Calculated properties

Ba2B3S6F (P-6c2)
functional: HSE06, of the electrons alone, at long wavelengths
birefringence: 0.334
refractive index: 1.810

Hg₂P₃Cl (C2/c, no. 15)
functional: r2SCAN, of the electrons alone, at long wavelengths
birefringence: 0.214
refractive index: 3.164

Cs₂KYF₆ (Fm3̄m, no. 225)
functional: HSE06, of the electrons alone, at long wavelengths
birefringence: 0.000
refractive index: 1.430

RbHgGeF₆ (C2/m, no. 12)
functional: HSE06, of the electrons alone, at long wavelengths
birefringence: 0.183
refractive index: 1.500

wadeite-type K₂TiSi₃O₉
functional: HSE06, of the electrons alone, at long wavelengths
birefringence: 0.067
refractive index: 1.685

TlLu(SO₄)₂ (C2/m, no. 12)
functional: r2SCAN, of the electrons alone, at long wavelengths
birefringence: 0.033
refractive index: 1.643

CsPbBiS₃ (P3m1, no. 156)
functional: r2SCAN, of the electrons alone, at long wavelengths
birefringence: 0.577
refractive index: 2.861

KNa₂AlF₆ (Fm3̄m, no. 225)
functional: r2SCAN, of the electrons alone, at long wavelengths
birefringence: 0.000
refractive index: 1.342

K₃NaAu₂As₂ (C2/m, no. 12)
functional: r2SCAN, of the electrons alone, at long wavelengths
birefringence: 0.733
refractive index: 2.631

NaPt₂S₃ (R3̄m, no. 166)
functional: r2SCAN, of the electrons alone, at long wavelengths
birefringence: 1.118
refractive index: 2.973

Cs2BaF4 (I4/mmm)
functional: r2SCAN, of the electrons alone, at long wavelengths
birefringence: 0.024
refractive index: 1.467

Rb₂P₃ (Fmmm, no. 69)
functional: r2SCAN, of the electrons alone, at long wavelengths
birefringence: 0.307
refractive index: 2.105

Tl₃AsTe₃ (P1, no. 1)
functional: r2SCAN, of the electrons alone, at long wavelengths
birefringence: 0.631
refractive index: 3.960

Na2AlBS4 (C2/c)
functional: r2SCAN, of the electrons alone, at long wavelengths
birefringence: 0.081
refractive index: 2.045

Cs2CdPb4 (Imm2)
functional: r2SCAN, of the electrons alone, at long wavelengths
birefringence: 1.290
refractive index: 3.006

YBi₂O₃Cl₃ (P2₁/m, no. 11)
functional: r2SCAN, of the electrons alone, at long wavelengths
birefringence: 0.208
refractive index: 2.194